DFT results

rhombohedral NaGaSe₂ (sodium gallium selenide) in R3̄m, no. 166; vdW-DF-C09 (remark: without LO-TO splitting); highest zone-center phonon frequency 237 cm-1
cubic Sr₂Pd intermetallic in Fm3̄m, no. 225; MACE-MPA-0 (machine-learned potential) (remark: without LO-TO splitting); highest zone-center phonon frequency 120 cm-1
tetragonal Ag₂MnSnSe₄ (silver manganese tin selenide) in I4̄2m, no. 121; SevenNet-l3i5 (machine-learned potential) (remark: without LO-TO splitting); highest zone-center phonon frequency 207 cm-1
orthorhombic Mg₂Cd₂HgS₅ (magnesium cadmium mercury sulfide) in Imm2, no. 44; r2SCAN meta-GGA (remark: without LO-TO splitting); highest zone-center phonon frequency 359 cm-1
B2 InPd, +0.8% axial strain in the [110] direction; SevenNet-l3i5 (machine-learned potential) (remark: without LO-TO splitting); highest zone-center phonon frequency 126 cm-1
monoclinic Rb₄HCl₂Br in P2/m, no. 10, -0.5% axial strain in the [100] direction; PET-OMAD-S (machine-learned potential) (remark: without LO-TO splitting); highest zone-center phonon frequency 457 cm-1
hexagonal NbW₄RuC₆ (niobium tungsten ruthenium carbide) in P6̄m2, no. 187; DFT (PBEsol) (remark: without LO-TO splitting); highest zone-center phonon frequency 750 cm-1
Ta5Cu in Cmmm; PET-OMat-S (machine-learned potential) (remark: without LO-TO splitting); highest zone-center phonon frequency 174 cm-1
MgPb2S2Se in Immm; DFT (PBEsol) (remark: without LO-TO splitting); highest zone-center phonon frequency 216 cm-1
monoclinic K₂Ag₂ThS₄ (potassium silver thorium sulfide) in C2/m, no. 12, +1.6% axial strain in the [100] direction; DFT (PBEsol) (remark: without LO-TO splitting); highest zone-center phonon frequency 281 cm-1
tetragonal ordered Sr₀.₇₅Ca₀.₂₅Br₂ in I4/mmm, no. 139; SevenNet-0 (machine-learned potential) (remark: without LO-TO splitting); highest zone-center phonon frequency 136 cm-1
cubic FeNbF₆ (iron niobium fluoride) in Fm3̄m, no. 225; DFT (PBEsol) (remark: without LO-TO splitting); highest zone-center phonon frequency 556 cm-1
hexagonal Cu₃Al intermetallic in P6₃/mmc, no. 194; r2SCAN meta-GGA (remark: without LO-TO splitting); highest zone-center phonon frequency 315 cm-1
hexagonal Cu₃P (copper(I) phosphide) in P6₃22, no. 182; DFT (PBEsol) (remark: without LO-TO splitting); highest zone-center phonon frequency 358 cm-1
rhombohedral BaSrPdGa intermetallic in R3m, no. 160, external pressure of 4 GPa; PET-OMAD-S (machine-learned potential) (remark: without LO-TO splitting); highest zone-center phonon frequency 207 cm-1
rhombohedral Zr₃S₂Se₄ in R3, no. 146, +2% axial strain in the [0001] direction; rVV10 (remark: without LO-TO splitting); highest zone-center phonon frequency 289 cm-1
trigonal PdAuNiSn₂ intermetallic in P3m1, no. 156, +0.5% (101̄0) biaxial strain; DFT (PBEsol) (remark: without LO-TO splitting); highest zone-center phonon frequency 213 cm-1
GaAlP2 in P-4m2, at 4.5 GPa; r2SCAN meta-GGA (remark: without LO-TO splitting); highest zone-center phonon frequency 467 cm-1
orthorhombic ordered AlP₀.₇₅Sb₀.₂₅ in Amm2, no. 38, -3.6% axial strain in the [100] direction; r2SCAN meta-GGA (remark: without LO-TO splitting); highest zone-center phonon frequency 437 cm-1
trigonal GaB₃As₃Sb in P3m1, no. 156; HSE06 hybrid DFT (remark: without LO-TO splitting); highest zone-center phonon frequency 678 cm-1
trigonal La₂CN₂O₂ in P3̄m1, no. 164; r2SCAN meta-GGA (remark: without LO-TO splitting); highest zone-center phonon frequency 2096 cm-1
TiNbO4 in I-4m2, +2% uniaxial strain along [001], other dimensions held; SevenNet-0 (machine-learned potential) (remark: without LO-TO splitting); highest zone-center phonon frequency 452 cm-1
cubic LiNbIrGa intermetallic in F4̄3m, no. 216; DFT (PBEsol) (remark: without LO-TO splitting); highest zone-center phonon frequency 430 cm-1
TaAu5 in C2/m; r2SCAN meta-GGA (remark: without LO-TO splitting); highest zone-center phonon frequency 158 cm-1